First-principles data

With GGA-PBE, we obtain for SnSiO₄ (space group C2) (uniaxial strain ε = +2% along [100]) a mean atomic volume of 19.1 Å3/atom. With GW (G0W0@PBE), we obtain for HfZrS4 (space group P-3m1) a theoretical lowest direct band-gap energy E_dir of 2.404 eV.